1. Ca2HfZrSb3P [Pm, No. 6]: r²SCAN average distance from Sb to its 6 nearest neighbors 3.021 Å, average distance from P to its 6 nearest neighbors 2.870 Å
2. BiSbNb2O8 [P-1, No. 2]: r²SCAN average distance from Sb to its 6 nearest neighbors 2.406 Å
3. ScSbSe3 [P21/m, No. 11]: PBEsol average distance from Sb to its 6 nearest neighbors 2.890 Å
4. BiSbIn2S6 [Pm, No. 6]: PBEsol average distance from Sb to its 6 nearest neighbors 2.750 Å
5. InGaAl2Sb4 [C2/m]: PBEsol average distance from Sb to its 6 nearest neighbors 2.898 Å
6. BiSb3Si2O10 [P1, No. 1]: PBEsol average distance from Sb to its 6 nearest neighbors 2.327 Å
7. In6P3Sb2As [C2/m, No. 12]: PBEsol average distance from Sb to its 6 nearest neighbors 2.997 Å, average distance from As to its 6 nearest neighbors 2.893 Å